DFT results

Q: What does r2SCAN meta-GGA give for Cs4SnO4 in C2/m (remark: doubtful)?
A: The directionally averaged hole effective mass (harmonic mean) is 3.036 m₀.

Task: estimate the r2SCAN meta-GGA result for Mg2BiI in P4/mmm.
Answer: enthalpy of formation -0.5 eV/atom

Task: estimate the WC result for V4GaGe in P4/mmm.
Answer: calculated Eg 0.0 eV

Q: What does HSE06 hybrid DFT give for Mg2ZrPbO6 in R3 (+3% biaxial strain in the (0001) plane)?
A: The cell length a is 5.482 Å, the length of lattice vector c is 13.99 Å, the mass per unit volume is 6.062 g/cm3, the ⟨dNN⟩ is 2.086 Å, the min. Mg–1NN distance is 2.096 Å and the distance from Mg to its farthest first-shell neighbor is 2.225 Å.

Q: What does PBEsol+DMFT give for CsCl-type CoSi in Pm-3m (-1.6% uniaxial strain along [001])?
A: The calculated Eg is 0.0 eV.

Task: estimate the optB88-vdW result for T′-La2CuO4 in I4/mmm (remark: doubtful: it includes the strain energy of another functional's geometry).
Answer: enthalpy of formation -3.0 eV/atom

Q: What does BEEF-vdW give for CaLaY2Te4 in P2/m (+1.6% uniaxial strain along [001], other dimensions held)?
A: The calculated Eg is 0.0 eV.

Q: What does r2SCAN+rVV10 give for TiSiO4 in Cmmm?
A: The calculated Eg is 1.5 eV.